Calculated properties

Compound & Symmetry & Case & Theory & Remark & Result \\
\hline
orthorhombic Li$_{3}$Ag$_{3}$Sn$_{2}$ & Pmm2 & (001) biaxial strain, ε = -1.5% & SevenNet-0 (machine-learned potential) & - & E$_{strain}$ 1.467 meV/atom; average in-plane stress (tensile positive) -0.862 GPa \\
monoclinic Na$_{3}$WN$_{3}$ & Cc & (010) biaxial strain, ε = +0.5% & PBE & - & E$_{strain}$ 0.177 meV/atom; average in-plane stress (tensile positive) 0.465 GPa \\
CaMgFeH6 & F-43m & +1.5% biaxial strain in the (110) plane & LDA & - & E$_{strain}$ 1.607 meV/atom; average in-plane stress (tensile positive) 2.333 GPa \\
ZnIr2B2 & I4/mmm, no. 139 & biaxially strained by -2.4% in the (001) plane & PET-OMAD-S+D3(BJ) (machine-learned potential) & - & E$_{strain}$ 11.82 meV/atom; average in-plane stress (tensile positive) -7.367 GPa \\
rhombohedral ordered Ga$_{0.8}$Al$_{0.2}$P$_{0.4}$As$_{0.6}$ & R3m & (0001) biaxial strain, ε = +0.5% & PET-OMAD-S (machine-learned potential) & - & E$_{strain}$ 0.531 meV/atom; average in-plane stress (tensile positive) 0.777 GPa \\
hexagonal ordered Si$_{0.5}$Ge$_{0.5}$ & P6$_{3}$/mmc & +2.4% axial strain in the [11-20] direction & Tersoff (force field) & - & E$_{strain}$ 5.473 meV/atom; longitudinal stress in uniaxial tension (+) or compression (−) 3.450 GPa \\
LaYAl2O6 & Imm2 & -4.5% uniaxial strain along [001], other dimensions held & SevenNet-0 (machine-learned potential) & - & E$_{strain}$ 25.26 meV/atom; longitudinal stress in uniaxial tension (+) or compression (−) -17.15 GPa \\
t-Se & - & (0001) biaxial strain, ε = -3.6% & r²SCAN+rVV10 & doubtful: it relaxed to a cell whose proportions differ from the given one's by over 8% & E$_{strain}$ 5.165 meV/atom; average in-plane stress (tensile positive) -0.925 GPa \\
monoclinic ordered Sc$_{0.125}$Ga$_{0.125}$Al$_{0.75}$N & C2/m & (100) biaxial strain, ε = -0.75% & PET-OMat-S (machine-learned potential) & - & E$_{strain}$ 1.237 meV/atom; average in-plane stress (tensile positive) -3.054 GPa \\
trigonal ordered Ga$_{0.75}$Al$_{0.25}$P & P3m1 & -1% axial strain in the [0001] direction & MACE-MPA-0 (machine-learned potential) & - & E$_{strain}$ 1.120 meV/atom; longitudinal stress in uniaxial tension (+) or compression (−) -1.711 GPa \\
Ti6CN5 & P2/m & -1.5% uniaxial strain along [010] & MACE-MPA-0 (machine-learned potential) & - & E$_{strain}$ 2.996 meV/atom; longitudinal stress in uniaxial tension (+) or compression (−) -6.677 GPa \\
monoclinic Se$_{5}$Te & C2 & (010) biaxial strain, ε = -3% & LDA & - & E$_{strain}$ 13.61 meV/atom; average in-plane stress (tensile positive) -3.000 GPa \\
trigonal Na$_{2}$PdC$_{2}$ & P-3m1 & (0001) in-plane biaxial strain of +2.4%, no out-of-plane cell relaxation & PET-OMat-S (machine-learned potential) & - & E$_{strain}$ 4.201 meV/atom; average in-plane stress (tensile positive) 1.413 GPa \\
monoclinic ordered Sc$_{0.4}$In$_{0.4}$Al$_{0.2}$N & C2/m & -0.75% axial strain in the [010] direction & CHGNet 0.3.0 (machine-learned potential) & - & E$_{strain}$ 0.308 meV/atom; longitudinal stress in uniaxial tension (+) or compression (−) -1.209 GPa \\
MgPb3O4 & I4mm & +2.25% biaxial strain in the (001) plane & rev-vdW-DF2 & - & E$_{strain}$ 6.873 meV/atom; average in-plane stress (tensile positive) 2.495 GPa \\
rhombohedral Ti$_{3}$Nb$_{2}$CN$_{4}$ & R3m & +1% axial strain in the [0001] direction & PET-OMAD-S (machine-learned potential) & - & E$_{strain}$ 0.870 meV/atom; longitudinal stress in uniaxial tension (+) or compression (−) 2.881 GPa \\